First-principles data

lithium cerium tin sulfide (Li2CeSnS4) in P2/m, #10 / DFT (r2SCAN) / Fermi-level DOS projected onto Ce 5d orbitals (per eV per Ce atom): 0.19 / Fermi-level DOS projected onto Ce 4f orbitals (per eV per Ce atom): 4.06 / Fermi-level DOS projected onto Sn 5s orbitals (per eV per Sn atom): 0.66 / Fermi-level DOS projected onto Sn 5p orbitals (per eV per Sn atom): 0.023 / Fermi-level DOS projected onto S 3p orbitals (per eV per S atom): 0.25
TiWMn in Cmcm / DFT (r2SCAN) / Fermi-level DOS projected onto Ti 3d orbitals (per eV per Ti atom): 0.34 / Fermi-level DOS projected onto W 5d orbitals (per eV per W atom): 0.28 / Fermi-level DOS projected onto Mn 3d orbitals (per eV per Mn atom): 0.33
nickel copper silicide (Ni3CuSi6) in R-3m, #166 / DFT (r2SCAN) / Fermi-level DOS projected onto Ni 3d orbitals (per eV per Ni atom): 0.12 / Fermi-level DOS projected onto Cu 3d orbitals (per eV per Cu atom): 0.092 / Fermi-level DOS projected onto Si 3p orbitals (per eV per Si atom): 0.14
V2W3Cr in Cmmm / DFT (r2SCAN) / Fermi-level DOS projected onto V 3d orbitals (per eV per V atom): 0.47 / Fermi-level DOS projected onto W 5d orbitals (per eV per W atom): 0.28 / Fermi-level DOS projected onto Cr 3d orbitals (per eV per Cr atom): 0.37
Ni3RhSi4 in Pm / DFT (r2SCAN) / Fermi-level DOS projected onto Ni 3d orbitals (per eV per Ni atom): 0.26 / Fermi-level DOS projected onto Rh 4d orbitals (per eV per Rh atom): 0.25 / Fermi-level DOS projected onto Si 3p orbitals (per eV per Si atom): 0.16
lanthanum zirconium germanide (LaZrGe3) in P63/mmc, #194 / DFT (r2SCAN) / Fermi-level DOS projected onto La 5d orbitals (per eV per La atom): 0.19 / Fermi-level DOS projected onto La 4f orbitals (per eV per La atom): 0.090 / Fermi-level DOS projected onto Zr 4d orbitals (per eV per Zr atom): 0.45 / Fermi-level DOS projected onto Ge 4s orbitals (per eV per Ge atom): 0.017 / Fermi-level DOS projected onto Ge 4p orbitals (per eV per Ge atom): 0.14
intermetallic Ca5MgAg6 in Immm, #71 / DFT (r2SCAN) / Fermi-level DOS projected onto Ca 3d orbitals (per eV per Ca atom): 0.65 / Fermi-level DOS projected onto Ag 4d orbitals (per eV per Ag atom): 0.028
Cu2AlSe2S in Cc, #9 / DFT (r2SCAN) / Fermi-level DOS projected onto Cu 3d orbitals (per eV per Cu atom): 0.67 / Fermi-level DOS projected onto Al 3p orbitals (per eV per Al atom): 0.047 / Fermi-level DOS projected onto Se 4p orbitals (per eV per Se atom): 0.54 / Fermi-level DOS projected onto S 3p orbitals (per eV per S atom): 0.59